Simulation summary

| Compound | Space group | System | Functional | Remark | Result | lab value |
|---|---|---|---|---|---|---|
| HgAsP | R3m, #160 | (0001) facet | HSE06, as a correction to r2SCAN+rVV10 | from the mean of two unlike faces | HSE06 ionisation potential (IP) 5.20 eV; E_vac − E_CBM (HSE06, most stable face) 4.32 eV | - |
| Cs2Li5SbTe2 | I4/mmm, #139 | (001) facet | HSE06, as a correction to r2SCAN+rVV10 | - | HSE06 ionisation potential (IP) 1.51 eV; E_vac − E_CBM (HSE06, most stable face) -0.44 eV | - |
| CsAl3Sb2Te2 | I-4m2, #119 | (001) facet | HSE06, as a correction to r2SCAN+rVV10 | - | HSE06 ionisation potential (IP) 1.83 eV; E_vac − E_CBM (HSE06, most stable face) 0.05 eV | - |
| Ag2WS4 | I-42m, #121 | (001) facet, against: water | HSE06, with the vacuum from r2SCAN+rVV10 | - | HSE06 ionisation potential (IP) 6.21 eV; E_vac − E_C (HSE06) 4.26 eV | - |
| 2H-SiC | P6_3mc, #186 | (10-10) facet, against: water | HSE06, as a correction to r2SCAN+rVV10 | - | HSE06 ionisation potential (IP) 6.19 eV; E_vac − E_C (HSE06) 3.05 eV | SiC (6H, P63mc): electron affinity 3.45 eV; SiC (cubic, F-43m): ionisation energy 7 eV (photoemission threshold) |
| W3S14 | P3, #143 | (0001) facet, against: water | HSE06, as a correction to r2SCAN+rVV10 | - | HSE06 ionisation potential (IP) 6.04 eV; E_vac − E_C (HSE06) 3.46 eV | - |
| GdAlO3 perovskite | Pnma, #62 | (112) facet, against: SiC | HSE06, as a correction to r2SCAN | about 0.3 eV less on a face of like energy | HSE06 ionisation potential (IP) 7.92 eV; E_vac − E_C (HSE06) 1.09 eV | - |
| Li2PbTeO6 | R3 | (11-20) surface | HSE06, as a correction to r2SCAN+rVV10 | - | HSE06 ionisation potential (IP) 9.08 eV; E_vac − E_C (HSE06) 6.54 eV | - |
| Cs3LiAg2TeS2 | P21/m | (001) surface | HSE06, as a correction to r2SCAN+rVV10 | - | HSE06 ionisation potential (IP) 1.76 eV; E_vac − E_CBM (HSE06, most stable face) -0.40 eV | - |
| CaSnF6 | P4_2/mcm, #132 | (102) facet | HSE06, as a correction to r2SCAN+rVV10 | about 0.3 eV more on a face of like energy | HSE06 ionisation potential (IP) 11.38 eV; E_vac − E_C (HSE06) 3.87 eV | - |
| TiWSiO4(PO4)2 | P-1, #2 | (110) facet | HSE06, as a correction to r2SCAN+U+rVV10 | a learned potential puts a cut that couldn't be used 0.15 J/m² lower | HSE06 ionisation potential (IP) 10.02 eV; E_vac − E_CBM (HSE06, most stable face) 5.97 eV | - |
| full-Heusler Fe2TiSi | - | (110) facet | HSE06, as a correction to r2SCAN+rVV10 | - | HSE06 ionisation potential (IP) 4.67 eV; E_vac − E_C (HSE06) 2.74 eV | - |
| Al6CrO12 | R-3, #148 | (0001) facet | HSE06, as a correction to r2SCAN+rVV10 | - | HSE06 ionisation potential (IP) 8.51 eV; E_vac − E_CBM (HSE06, most stable face) 6.48 eV | - |
| RaCu2TiS4 | P222_1, #17 | (001) facet | HSE06, as a correction to r2SCAN+rVV10 | - | HSE06 ionisation potential (IP) 3.00 eV; E_vac − E_CBM (HSE06, most stable face) 0.69 eV | - |
| HgGeF6 | R-3 | (01-12) surface | HSE06, as a correction to r2SCAN+rVV10 | - | HSE06 ionisation potential (IP) 10.95 eV; E_vac − E_C (HSE06) 6.04 eV | - |
| RbKLiAlAs2 | C2/m, #12 | (001) facet | HSE06, as a correction to r2SCAN+rVV10 | - | HSE06 ionisation potential (IP) 1.96 eV; E_vac − E_CBM (HSE06, most stable face) -0.58 eV | - |
| Cd(OH)F | Pnma | (010) surface, against: Si | HSE06, as a correction to r2SCAN+rVV10 | - | HSE06 ionisation potential (IP) 7.68 eV; E_vac − E_C (HSE06) 3.93 eV | - |
| Ba2Sr2ZrW3O6N6 | Cc, #9 | (010) facet | HSE06, as a correction to r2SCAN+rVV10 | - | HSE06 ionisation potential (IP) 1.66 eV; E_vac − E_C (HSE06) -0.11 eV | - |
| Li2FeO4 | Fd-3m, #227 | (111) facet | HSE06, as a correction to r2SCAN+rVV10 | a learned potential puts a cut that couldn't be used 0.43 J/m² lower | HSE06 ionisation potential (IP) 5.82 eV; E_vac − E_CBM (HSE06, most stable face) 3.47 eV | - |
| Zn2SiO4 | I-42d | (110) surface | HSE06, as a correction to r2SCAN+rVV10 | about 1.3 eV less on a face of like energy | HSE06 ionisation potential (IP) 9.04 eV; E_vac − E_C (HSE06) 4.26 eV | - |
| NiReSbO7 | P-3, #147 | (0001) facet | HSE06, as a correction to r2SCAN+U+rVV10 | - | HSE06 ionisation potential (IP) 9.98 eV; E_vac − E_CBM (HSE06, most stable face) 5.51 eV | - |
| CsGaAl2As2Te2 | I-4m2, #119 | (100) facet | HSE06, as a correction to r2SCAN+rVV10 | - | HSE06 ionisation potential (IP) 4.60 eV; E_vac − E_C (HSE06) 2.87 eV | - |
| GaTi2VO8 | P2/c, #13 | (010) facet | HSE06, as a correction to r2SCAN+rVV10 | - | HSE06 ionisation potential (IP) 8.87 eV | - |
| In7Te10 | R32, #155 | (01-12) facet | HSE06, as a correction to r2SCAN+rVV10 | a learned potential puts a cut that couldn't be used 0.11 J/m² lower | HSE06 ionisation potential (IP) 5.56 eV; E_vac − E_CBM (HSE06, most stable face) 3.85 eV | - |